Simulation summary

compound  symmetry  case  theory  remark  result  lab value
Sb  -  film with its surfaces parallel to the (0001) planes, about 15 Å thick, with arsenic in place of the outermost antimony  LDA  -  electron work function 4.98 eV  -
TaW₂  Fmmm  (010) face, film 11.5 angstroms in thickness  GGA-PBE  -  electron work function 4.76 eV  -
GeSe₂  Fdd2  (100) face, film 6.9 angstroms in thickness  GGA-PBE  -  specific surface energy 0.27 J/m²  -
MgZnO2  I212121  Al substituting for Zn, under -1% of biaxial strain in the (100) plane, 1 in 8  GGA-PBEsol  -  lattice parameter along the a axis 4.497 Å; lattice parameter b 4.619 Å; c-axis lattice parameter 9.100 Å; ⟨dNN⟩ (dopant site, 4-fold coordination) 1.803 Å; relative change in mean atomic volume 0.193 %  -
PbGeAs2  Cm  sheet, 1 layer  LDA  -  calculated minimum direct energy gap 0.708 eV  -
ordered Sn₀.₂₅Si₀.₇₅  P1  point defect P_Si (site 9 of 9), substituted fraction x = 1/18  GGA-PBEsol  -  lattice parameter along the a axis 3.963 Å; lattice parameter b 7.023 Å; c-axis lattice parameter 10.67 Å; ⟨dNN⟩ (dopant site, 4-fold coordination) 2.488 Å; relative change in mean atomic volume -1.118 %  -
Ti₂WMoSi₄  Pmm2  point defect Pb_Ti (next to 6 Si, 2 Ti and 4 W), substituted fraction x = 1/8  MS2  doubtful: it includes the strain energy of another functional's geometry  energy of substitution 4.74 eV  -
WSSe  R3m  2D form, 1 layer thick  SCAN  doubtful  E_vac − E_VBM 5.96 eV  -
B₂NP  P3m1  (11-20) face, film 7.2 angstroms in thickness  GGA-PBE  -  E_vac − E_VBM 4.90 eV  -
NaAgBi₂Cl₈  -  2D form  GGA-PBEsol  doubtful  lattice parameter b 14.29 Å  -
Ta3Nb2C5  Immm  -  optB88-vdW  -  V/N 11.2 Å^3/atom  -
ordered WGe₀.₅Si₁.₅  Amm2  (010) face, film 4.6 angstroms in thickness  GGA-PBEsol  -  calculated E_gap 0.00 eV  -
CdHgSTe  R3m  (11-20) surface, 4.4 Å film  HSE  -  E_vac − E_VBM 5.92 eV  -
Cs₄Cd₃PbBr₁₂  Im-3m  -  PET-OMat-S (machine-learned potential)  -  bulk modulus 22 GPa  -
Cu  Fm-3m  (110) face, film 6.3 angstroms in thickness  GGA-PBE  doubtful: it includes the strain energy of another functional's geometry  specific surface energy 1.51 J/m²  Cu (Fm-3m): mean surface energy = 1.65 J/m² (solid-vapour)
FeCoB2  Amm2  (010) surface, 7.2 Å film  SevenNet-l3i5 (machine-learned potential)  -  specific surface energy 2.72 J/m²  -